Computed values

- Ti3Pd4 (space group I4/mmm): PET-OMat-S (machine-learned potential) (remark: doubtful: the cell is unstable against strain in DFT) B0 146 GPa
- nickel digermanide (NiGe2) (space group Fm-3m): LDA B0 134 GPa
- ordered Cd2Sn0.5Si0.5O4 (space group P2/m): SevenNet-l3i5+D3(BJ) (machine-learned potential) B0 157 GPa
- CuRuTaMg (space group F-43m): PBEsol B0 177 GPa
- AlCu2Ta (space group P4/mmm): PBEsol B0 169 GPa
- VBaNaF6 (space group P312): SevenNet-l3i5 (machine-learned potential) B0 45 GPa
- Ag6ZnGa (space group P4/mmm): PBEsol B0 114 GPa
- SnCdAsSb (space group Cc): MACE-MPA-0 (machine-learned potential) B0 41 GPa
- AlPt (space group P63/mmc): r2SCAN B0 160 GPa
- Cu5Ag2 (space group I4/mmm), initial symmetry I4/mmm: SevenNet-l3i5 (machine-learned potential) B0 117 GPa
- Mg4KPAs2 (space group P4/mmm): PBEsol B0 29 GPa
- Ga2Co2Ir2MnHf (space group P-4m2): PET-OMat-S (machine-learned potential) B0 188 GPa
- Sr2AuP (space group R3m): r2SCAN B0 33 GPa
- ordered Mg0.5Cd0.5BeS2 (space group P3m1): SevenNet-l3i5+D3(BJ) (machine-learned potential) B0 76 GPa
- ZnAg2Cu3 (space group Cmmm): MACE-MPA-0 (machine-learned potential) (remark: doubtful: it relaxed to a cell whose proportions differ from the given one's by over 8%) B0 105 GPa
- Y3Li2SrS6 (space group C2/m): PBEsol B0 59 GPa
- SnGd3N (space group Pm-3m): MACE-MPA-0 (machine-learned potential) B0 87 GPa
- Li8Ge (space group I4/mmm): PET-OMat-S (machine-learned potential) B0 19 GPa
- AlCo4Hf3 (space group R-3m), in the Hf3Ru4Al lattice: r2SCAN B0 115 GPa
- silver hydrogen fluoride (AgHF2) (space group P63/mmc): Hartree-Fock B0 28 GPa
- BaCa3S4 (space group P4/mmm): r2SCAN B0 54 GPa
- CdAg2SiS4 (space group I-42m): r2SCAN B0 64 GPa
- K2AlH5 (space group P4/mmm): PBEsol B0 22 GPa
- NiRuIrMgC (space group Pmmm): r2SCAN B0 228 GPa
- copper(II) molybdate-III: r2SCAN (remark: not the ground state) B0 106 GPa; vs observed: bulk modulus = 62 GPa (α, third-order Birch-Murnaghan fit, B' = 5.1, high-pressure powder XRD)
- AlAsS4 (space group I-4): PBEsol B0 20 GPa
- Ga4As3Sb (space group P-43m): LDA B0 69 GPa
- ScGa2AlN4 (space group I-4): SevenNet-l3i5 (machine-learned potential) B0 161 GPa
- PbSiTeO6 (space group P-6c2): PBEsol B0 121 GPa
- YMnCoGe2 (space group I-4m2): PET-OMat-S (machine-learned potential) B0 110 GPa
- AlCdRh4Sc2 (space group P4/mmm): MACE-MPA-0 (machine-learned potential) B0 153 GPa
- AgPt2Mg6 (space group P-3m1): r2SCAN B0 76 GPa